Computed values

When a neutral Hf-on-Zr antisite in HfZr2CN2 [P-3m1, #164] (calculated in a cell of 24 atoms) is calculated with r2SCAN, the density of electronic states g(E) within roughly 0.4 eV on either side of the Fermi level is 0.275 states/eV per atom.
When ordered BaTi0.5Zr0.5O3 [P4/mmm, #123] is calculated with PBEsol, the cell volume per atom is 13.7 Å3/atom.
We ran PBE on monoclinic Nb6C5(110) surface [C2/m, #12] (t_film = 13.6 Å) and found that its vacuum work function is 3.34 eV.
When ZrNi4Zn [F-43m] is calculated with PBEsol, the density of electronic states g(E) within roughly 0.4 eV on either side of the Fermi level is 0.685 states/eV per atom.
When Ti3CN2(10-10) surface [P-3m1, #164] (t_film = 7.8 Å) is calculated with LDA, the density of electronic states g(E) within roughly 0.2 eV on either side of the Fermi level is 0.402 states/eV per atom.
We ran PET-OMAD-S (machine-learned potential) on a neutral Ga-on-Se antisite (3-fold site) in lacunar spinel GaTa4Se8 (26-atom supercell, referenced to the pure elements) and found that its E_f is 2.63 eV.
We ran HSE06@PBE on the (100) surface of Zn3S2Se [Imm2] (5.7 Å film) and found that its VBM depth below vacuum is 6.59 eV.
We ran PBE on a slab cut parallel to the (100) plane of ordered NiGe0.5Si0.5 (thickness ~9 Å, Pt replacing the outermost Ge atoms) and found that its density of electronic states g(E) within roughly 0.2 eV on either side of the Fermi level is 0.482 states/eV per atom.
We ran PBEsol on ZrP2(010) surface [Pnma, #62] (t_film = 3.5 Å) and found that its vacuum work function is 4.46 eV.
When TiVW2O10 [Pmm2, #25] is calculated with SevenNet-l3i5 (machine-learned potential), the cell volume per atom is 12.3 Å3/atom.
We ran PBE on GaB5As6 [Cm, #8] and found that its average distance from B to its 4 nearest neighbors is 2.121 angstrom.
When a neutral Zr vacancy (site 2 of 3) in HfZr5N6 [C2/m] (24-atom cell, from the pure elements) is calculated with PBEsol, the E_f is 3.33 eV.